First-principles data

## clean Cu(111), surface Cu atom (bonded to 9 Cu, and to Si of the adsorbate; level with the adsorbate-free surface's top heavy atom) beside intact adsorbed SiF3, coverage 1.14 per nm²
r2SCAN on r2SCAN+rVV10 geometries results
ground-state Bader charge of Cu: -0.23 e
final-state partial charge on Cu from Bader analysis, including the charge of the core hole: 0.32 e